First-principles data

- Al3GaP2As2 in Amm2, orthorhombic: SCAN energy of formation -0.6 eV/atom
- NiHfGe2 in P4/nmm, tetragonal: r2SCAN meta-GGA (remark: without LO-TO splitting) top optical phonon 266 cm-1
- lithium azide (LiN3) in C2/m, monoclinic, (010) surface plane, thickness t = 6.6 Å: HISS ionization energy 7.2 eV
- GaInYN3, thin (100)-oriented layer, ca. 11 Å thick, in the ordered crystal's own setting: mBEEF electron affinity 4.3 eV